* Nb₅Ru₆Pt (Immm), (001)-oriented surface, d_slab = 12.7 Å: DFT (r2SCAN) ⟨dNN⟩ 2.612 Å, slab thickness d between the centres of the outermost atoms 11.15 Å, separation of the closest pair of atoms 2.478 Å